Simulation summary

[Ge(C2H3O2)2(OH)3]− in water, trigonal bipyramidal, singlet, ligand bound by 2 carboxyl O; ligand, in any protonation state: acetate by B3LYP-D4/C-PCM with no outer waters -> shortest bond length from Ge to the ligand's carboxyl O 1.918 Å, longest bond length from Ge to the ligand's carboxyl O 2.029 Å, shortest bond length from Ge to hydroxide 1.785 Å, longest bond length from Ge to hydroxide 1.798 Å